First-principles data

tetragonal Al$_{2}$RhFe (space group P4/mmm) / DFT (r2SCAN) / mean atomic volume 12.8 A^3/atom
monoclinic BaGe$_{2}$O$_{4}$ (space group P2$_{1}$/c) / DFT (r2SCAN) / mean atomic volume 17.7 A^3/atom
tetragonal HfSc$_{2}$Si (space group P4$_{2}$/n) / DFT (r2SCAN) (remark: the magnetic order is undecided) / magnetic moment per atom 0.07 μB/atom
orthorhombic Pd$_{11}$Ni$_{3}$Sb$_{2}$ (space group Pmmn) / DFT (r2SCAN) / ρ$_{calc}$ 11.20 g/cm3 / ΔE vs. competing phases 46 meV/atom / cohesive energy 4.20 eV atom⁻¹ / DOS at E$_{F}$ 0.59 per eV per atom
tetragonal AlIr$_{2}$Mn$_{2}$ (space group I4/mmm), (105) facet / DFT (r2SCAN) / γ$_{surf}$ 2.01 J m-2
Zn2BeO3 (space group P42/mnm) / DFT (r2SCAN) / mean atomic volume 10.3 A^3/atom
tetragonal Ta$_{7}$Si (space group P4/mbm) / DFT (r2SCAN) / formation energy from the elements -0.13 eV atom⁻¹
monoclinic CoSrO$_{2}$F (space group P2$_{1}$/m) / r²SCAN+U / mean atomic volume 12.7 A^3/atom
monoclinic Al$_{3}$SbO$_{6}$ (space group P2$_{1}$/m) / r²SCAN+rVV10 / magnetic moment per atom 0.00 μB/atom
tetragonal Mo$_{2}$Sb$_{2}$Te (space group P-4c2) / r²SCAN+rVV10 / formation energy from the elements 0.15 eV atom⁻¹
cubic RuCa$_{2}$H$_{6}$ (space group Fm-3m) / r²SCANh / formation energy from the elements -0.76 eV atom⁻¹
tetragonal Cr$_{2}$Ni$_{2}$Se$_{5}$ (space group I4/mmm) / r²SCAN+rVV10 / mean atomic volume 18.9 A^3/atom
trigonal VIn$_{2}$Te$_{4}$ (space group P-3m1) / r²SCAN+rVV10 / shear modulus of elasticity 16 GPa / Young's modulus 40 GPa
monoclinic TaSc$_{2}$CuN$_{4}$ (space group P2$_{1}$/m) / DFT (r2SCAN) / mean atomic volume 11.3 A^3/atom
hexagonal Fe$_{3}$VSc$_{2}$ (space group P6$_{3}$/mmc), (10-11) facet / DFT (r2SCAN) / γ$_{surf}$ 2.10 J m-2
monoclinic Mg$_{3}$O$_{5}$Se (space group P2$_{1}$/c) / r²SCAN+rVV10 / ρ$_{calc}$ 4.09 g/cm3 / ΔE vs. competing phases 74 meV/atom / cohesive energy 4.78 eV atom⁻¹